First-principles data

Crystal; Symmetry; Case; Method; Remark; Result
tetragonal P42/nmc ZrO2 with Ge and Ti substituting 6.25% and 6.25% of the cations, respectively; -; zero external stress, random alloy modelled by one Zr28Ge2Ti2O64 SQS; GGA-PBEsol; not checked against measurements; average high-frequency dielectric constant ε∞ 5.59
Si(001) 2x1 (rest of the surface covered with Cl); -; reaction F* + H* → HF(g) (recombinative desorption) at the two atoms of one dimer (Si-F and Si-H), slab area 2.36 nm² per cell; r²SCAN+rVV10; -; post-step minus pre-step surface dipole moment per cell (outward positive, any released gas excluded) 0.04 e Å
anatase TiO2; -; interstitial Ru diffusion, path: the lowest for long-range travel, charge +4; GGA-PBEsol; not checked against measurements; diffusion energy barrier 1.39 eV
one N atom on free-standing graphene with a Stone-Wales defect; -; -; HSE06-D3(BJ) on r²SCAN+rVV10 geometries; "r2SCAN+rVV10 missed the one such barrier measured; bonds of the sheet break open; partly strain, at r2SCAN+rVV10's lattice constant"; "E(TS) − E(sheet) − E(free atom) for passage through the sheet -1.12 eV; transition-state energy for crossing the sheet vs. ½ N2 3.75 eV; penetration TS energy referenced to an adatom on the defect-free sheet -0.71 eV"
bromine-modified reconstructed m-HfO2(001), with O replaced by 2 Br (0.9 per 100 Å²); -; recoil ejection of Br from the surface, 6.005 eV Br recoil perpendicular to and away from the surface, outermost site, 1 Br–Hf surface bond, cell area 1.06 nm², 0 K, one run; r²SCAN molecular dynamics; the fragment may still share charge with the slab where its flight was stopped; ΔE_pot at 138.26 fs 4.57 eV
amorphous phase of In-Ga-Zn-O with 3:2:1 cation stoichiometry; -; "O atom (bonded to 2 In and 1 Ga; 3.78 Å from the defect) at an O vacancy holding two H (charge 0; as two H on metals; the missing O was bonded to 2 In, 1 Ga and 1 Zn; nearest metals Zn at 1.7 Å, Ga at 2.0 Å, In at 2.8 Å, In at 2.8 Å and In at 3.2 Å)"; HSE06 on r²SCAN geometries; "such values missed their lab check; a learned potential made the glass; includes a lasting rearrangement of the glass"; ¹⁷O C_Q 3.88 MHz
layered hexagonal (held flat) ZnS with Mg on 4.17% of the cation sites; -; stress-free, one quasi-random Zn46Mg2S48 cell; r²SCAN+rVV10; not checked against measurements; energy relative to the wurtzite phase 336.6 meV per formula unit
wurtzite CdSe; P63mc; Ir on Cd's site; HSE; -; "zero-phonon energy for electron capture at a centre of charge +1 0.91 eV; relaxation energy E_rel (electron capture, initial charge +1) 0.32 eV; mean phonon energy of the q → q − 1 electron-capture transition with q = +1 20 meV; lower limit on the Huang–Rhys factor for electron capture by a center of charge +1 15.6; classical energy barrier to non-radiative electron capture by the defect in charge state +1 0.28 eV; PL band maximum ħω_max for radiative capture of a CBM electron in charge state +1 0.60 eV"
Mo; Im-3m; C-H interstitial pair, supercell size: 108 sites; PBEsol on rescaled r²SCAN geometries; "not checked against measurements; the interaction reaches far, so further shells and periodic images may matter; only an order of magnitude, with no vibrational entropy"; "log₁₀ K_pair at 100 °C (dilute-limit equilibrium ratio of pair concentration to the product of isolated-solute concentrations, all per host atom) 1.9; log₁₀ K_pair at 400 °C (dilute-limit equilibrium ratio of pair concentration to the product of isolated-solute concentrations, all per host atom) 1.4"
S-covered ZrN(100) at a coverage of 7.2 S atoms/nm², starting from the clean surface; -; reaction S(g) → S(surface), 0.84 nm^2 surface supercell; r²SCAN+rVV10; "not checked against measurements; a rebuilt layer, which a real surface needn't reach; the slab may be too thin"; integral reaction energy at this coverage, averaged from zero coverage -5.03 eV
AlN; -; Ga–vacancy complex (GaAl–VAl), μ_tot(q = -2) = 1 μB, μ_tot(q = -3) = 0 μB, q = -2 in a metastable atomic configuration; r²SCAN; such energies were too low in their lab check; "Eem^vert (e⁻ capture, initial q = -2) 1.86 eV; vertical defect-to-conduction-band transition energy, initial charge -3 3.03 eV; vertical emission energy for recombination of a valence band hole with the defect in charge state -3 1.88 eV; E_opt (vertical), hole photoionization to the valence band from charge -2 3.05 eV"
organosilicate glass (SiCOH) with 25% of the bridging O atoms replaced by CH2 (Si32C16O48H32 supercell); -; reaction Si-O + H2S → Si-SH + H-O of one molecule with one Si-O bond, for one representative 1.62 Å Si–O bond, attacked Si coordinated by 3 O and 1 C, leaving O by 2 Si, Si–O–Si angle 133°; rev-vdW-DF2 on r²SCAN+rVV10 geometries; "not checked against measurements; the glass is a bond-switching model"; initial-state energy (molecule next to the bond) referenced to the free gas and the bare glass -0.58 eV
H diffusion along the coincident-site Cu(111)/TaN(0001) heterointerface (N-terminated, WC-type TaN); -; 4:3 supercell match, relative rotation 30°, with the strain (-0.6% and -0.6%) applied to TaN; r²SCAN; "this method missed its lab check; an idealized interface"; "H interstitial migration barrier along [-101] 0.36 eV; H interstitial migration barrier along [1-21] 0.36 eV"
Si2H6* → 2 SiH3* on Si-terminated tetragonal MoSi2(112) with 5.6 I/nm² preadsorbed; -; cell cross-section 1.24 nm^2; RPBE//rev-vdW-DF2; "the surface itself rearranges; the barrier may be far too high, as the path may not begin at the reactant's lowest pose; the layer rearranges into a higher form than its reference, and a lower one may exist; the search may have missed a lower arrangement of the layer"; reverse activation energy relative to the separately adsorbed products 1.65 eV
interstitially incorporated Y in amorphous HfO2; -; total charge +3, sample mean over the set of cells; r²SCAN; "not checked against measurements; a learned potential made the glass; a lower path may be missing; the glass settles at the lowest site, which raises the barrier"; effective migration barrier over 10 Å, measured from the lowest site 5.10 eV
Al2SbAs; P-4m2; Zn on Al's site, an ordered alloy; HSE; this charge state isn't settled; "d_min(Zn–As), q = +1 2.44 Å; zinc displacement from the lattice site in the +1 charge state 0.20 Å"
YAG (Y3Al5O12); -; substitutional B on the Al site (BAl), 24d site, 4-fold O coordination, mean distance 1.77 Å; HSE; "the carriers may be the host's own; a charge may not be stable; the host's gap may be too narrow"; (2+/+) double donor level above the valence band 0.72 eV
gaseous Fe(NO)2; -; name: dinitrosyliron; G0W0@ωB97X-D3(BJ)//ωB97X-D3(BJ); "not checked against measurements; spin-contaminated"; "binding energy of the occupied level numbered 19 from the HOMO, degenerate sets counted once 34.6 eV; binding energy of the occupied level numbered 20 from the HOMO, degenerate sets counted once 35.8 eV"
PbZrO3; Pbam; substitutional Na on the Pb site (NaPb), at the 4h position with 8 O nearest neighbours, average bond length 2.73 Å; HSE; this charge state isn't settled; "d_min(Na–O), q = +3 2.49 Å; sodium displacement from the lattice site in the +3 charge state 0.19 Å; d_min(Na–O), q = -1 2.52 Å; sodium displacement from the lattice site in the -1 charge state 0.09 Å"
substitutional Ge on the Rh site at the Σ3 (112)[1-10] symmetric tilt grain boundary of CsCl-type RhAl; -; solute coverage of one atom per 0.87 nm²; GGA-PBEsol; not checked against measurements; Rice-Wang change in cleavage work per impurity atom (negative when embrittling), impurity at its minimum-energy site on either cleaved surface -2.61 eV
first intermediate in the aqueous cleavage of the Si-C bond of SiF3-CH2NH2 (a cluster model of a low-k film, as made or after a plasma) by HF; -; "3 further explicit waters, etchant at 1 mol/L, associative path; at this point: adduct"; B3LYP-D4/C-PCM; -; "Si–C_LG distance (LG: leaving group) 1.896 Å; new Si–O bond length 1.677 Å; ∠(new bond, bond to LG) 122 degrees"
In2O3 (amorphous); -; In atom (bonded to 6 O at 2.11 to 2.29 Å), quenched, defect-free, sample ID 5; r²SCAN with semicore states; "such values missed their lab check, which had only other elements; a learned potential made the glass"; indium-115 quadrupolar coupling C_Q 162 MHz
Cd-doped layered hexagonal ZnO (8.33% of cation sites, layers held flat); -; in-plane cell vectors of the wurtzite phase's (0001) plane scaled by +1% biaxial strain, one special quasi-random Zn44Cd4O48 cell; GGA-PBEsol; not checked against measurements; energy difference from the wurtzite film, E − E_film(wurtzite) 194.3 meV per formula unit
amorphous ternary oxide containing gallium and zinc in a mole ratio of 1 to 5; -; "O atom (bonded to 4 Zn; 3.16 Å from the defect) at an O vacancy holding two H (charge +2; as one H on metal and a hydroxyl; the missing O was bonded to 1 Ga and 3 Zn; nearest metals Ga at 1.8 Å, Zn at 1.9 Å, Zn at 2.5 Å, Ga at 3.2 Å and Zn at 3.2 Å)"; HSE06 on r²SCAN geometries; "such values missed their lab check; a learned potential made the glass"; ¹⁷O C_Q 1.99 MHz